Simulation summary

| formula | space group | case | method | remark | result |
|---|---|---|---|---|---|
| Au2NiAg3In2 | C222 | - | r²SCAN | - | K0 117 GPa |
| Bi2SiO5 | Cmc21 | -2% uniaxial strain along [100] | optB88-vdW | - | calculated electronic band gap 2.60 eV |
| BaScTe3 | C2/m | - | HSE06 | - | calculated electronic band gap 1.49 eV |
| ZrAgGa | I4mm | - | r²SCAN | - | ρ_calc 8.212 g/cm³; ⟨dNN⟩ 2.797 angstrom; unit-cell parameter a 3.064 angstrom; c 11.58 angstrom; average nearest-neighbor distance at the 12-coordinate Ga site 2.897 angstrom |
| AgAl₄ | R3̄m | +2% uniaxial strain along [11-20] | HSE06 | - | lowest optical-branch frequency at the BZ center (negative for an imaginary mode) 73.10 cm^-1 |
| YPdLi₄ | F4̄3m | - | r2SCAN-L | - | V/N 17.3 A^3/atom |
| TaVN₂ | P321 | - | GGA-PBEsol | - | lowest optical-branch frequency at the BZ center (negative for an imaginary mode) 143.7 cm^-1; ρph(300 K) in the ab plane 24.26 micro-ohm cm; phonon resistivity ρph parallel to c at T = 300 K 21.30 micro-ohm cm; electron-phonon coupling strength λ 0.132; electron mean free path (EMFP) at 300 K 15.73 nm |
| CsRbHOCl | P1 | -0.75% biaxial strain in the (001) plane | GGA-PBEsol | without LO-TO splitting | highest optical phonon frequency at Γ 3641 cm^-1 |
| MnSiO3 | R-3 | +1.6% biaxial strain in the (0001) plane, other dimensions held | r²SCAN | - | lowest optical-branch frequency at the BZ center (negative for an imaginary mode) 164.0 cm^-1 |
| FrRb₃Se₂ | P4̄m2 | - | GGA-PBEsol | - | V/N 44.1 A^3/atom |
| Cs₂Cd₂SSe₂ | C2/m | +2% biaxial strain in the (100) plane | LDA | - | V/N 32.1 A^3/atom |
| ScCu₄Sn | F4̄3m | - | r2SCAN+SOC | - | V/N 14.5 A^3/atom |